DFT results

Calculations on the reaction Na-O + H2 → Na-H + H-O of one molecule with one Na-O bond in Na₂Si₂O₅ in the amorphous state (one representative site: d(Na–O) = 2.24 Å, attacked Na neighbors 5 O, leaving O neighbors 1 Si + 3 Na, ∠Na–O–X = 86°, 116°, 120° from this bond) with PBE0-D3(BJ) on r²SCAN+rVV10 geometries (remark: barely checked against measurements; a learned potential made the glass; other bonds change too; probably about 0.2 eV too low, to judge by coupled cluster on molecules; the search is unsure in glasses with a metal; the attacked bond doesn't fully break; includes a lasting rearrangement of the glass) yield a transition-state energy relative to the gas-phase molecule and pristine glass of 1.59 eV.

Calculations on the reaction Si-O + H2S → Si-SH + H-O of one molecule with one Si-O bond in amorphous HfSiO4 (at one 1.66 Å bond picked as typical, with the attacked Si bonded to 4 O, and the leaving O to 1 Si and 2 Hf at angles of 100° and 101° to the bond) with r²SCAN on r²SCAN+rVV10 geometries (remark: barely checked against measurements; a learned potential made the glass; probably about 0.2 eV too low, to judge by coupled cluster on molecules; the search is unsure in glasses with a metal; leaves out any barrier to the bond's final parting; a higher saddle may lie on the way) yield a transition-state energy relative to the gas-phase molecule and pristine glass of 2.40 eV and an Ea (from the molecule's lowest state next to the bond) of 1.96 eV.

Calculations on the reaction Si-O + HCl → Si-Cl + H-O of one molecule with one Si-O bond in Al₂SiO₅ in the amorphous state (attack on Si bonded to 4 O, cleaving one typical 1.63 Å bond to O that bridges 2 Si at 137°) with r²SCAN+rVV10 (remark: barely checked against measurements; a learned potential made the glass; other bonds change too; probably about 0.2 eV too low, to judge by coupled cluster on molecules; the search is unsure in glasses with a metal; includes a lasting rearrangement of the glass) yield a transition-state energy relative to the gas-phase molecule and pristine glass of 1.77 eV.

Calculations on the reaction Si-Si + HCl → Si-Cl + H-Si of one molecule with one Si-Si bond in a-Si:H with 10 at.% H (H₁₂Si₁₀₈ model) (lowest located in a site search for this bond type) with rev-vdW-DF2 on r²SCAN+rVV10 geometries (remark: barely checked against measurements; a learned potential made the glass; some cells of the glass have a lower form; probably about 0.2 eV too low, to judge by coupled cluster on molecules; the molecule may have easier ways to react; the attacked bond doesn't fully break) yield a transition-state energy relative to the gas-phase molecule and pristine glass of -0.09 eV.

With PBE0-D3(BJ) on r²SCAN+rVV10 geometries, we obtain for the reaction Ge-Se + H2 → Ge-H + H-Se of one molecule with one Ge-Se bond in GeSe in the amorphous state (single site chosen for a low-energy product: bond length 2.4 Å, Ge under attack with 4 Se neighbors, departing Se with 2 Ge neighbors and a bond angle of 94°) (remark: barely checked against measurements; a learned potential made the glass; probably about 0.2 eV too low, to judge by coupled cluster on molecules) a transition-state energy relative to the gas-phase molecule and pristine glass of 1.84 eV and an Ea (from the molecule's lowest state next to the bond) of 1.75 eV.

Calculations on the reaction O-H* + Cr(acac)3 → O-Cr(acac)2* + Hacac (first ligand exchange) on alpha-cristobalite SiO₂ (101) surface, single silanol coverage 4.9 /nm² (surface cell area 1.63 nm²) with HSE06-D3(BJ)//r²SCAN+rVV10 (remark: r2SCAN+rVV10 missed its lab check on barriers; a structure isn't fully relaxed; the saddle may be that of another motion) yield a transition-state energy relative to the separated reactants of -0.36 eV.

Calculations on the reaction Si-C + HBr → Si-Br + H-C of one molecule with one Si-C bond in hydrogenated amorphous silicon carbide (a-SiC:H, 42 at.% H, Si₄₀C₄₄H₆₀ cell) (one representative site: d(Si–C) = 1.92 Å, attacked Si neighbors 4 C, leaving C neighbors 2 H + 2 Si, ∠Si–C–X = 103°, 109°, 120° from this bond) with rev-vdW-DF2 on r²SCAN+rVV10 geometries (remark: barely checked against measurements; the glass is a bond-switching model; other bonds change too; probably about 0.2 eV too low, to judge by coupled cluster on molecules; the highest of 2 saddles; a higher saddle may lie on the way) yield a transition-state energy relative to the gas-phase molecule and pristine glass of 3.32 eV and an Ea (from the molecule's lowest state next to the bond) of 0.29 eV.

Calculations on the reaction Y-O + NH3 → Y-NH2 + H-O of one molecule with one Y-O bond in Y₂O₃ in the amorphous state (reaction at one typical 2.16 Å bond, where the attacked Y has 6 O ligands and the departing O binds 4 Y at 87°, 100° and 105° to that bond) with r²SCAN on r²SCAN+rVV10 geometries (remark: barely checked against measurements; a learned potential made the glass; other bonds change too; probably about 0.2 eV too low, to judge by coupled cluster on molecules; the search is unsure in glasses with a metal; the attacked bond doesn't fully break; includes a lasting rearrangement of the glass) yield a transition-state energy relative to the gas-phase molecule and pristine glass of 1.89 eV.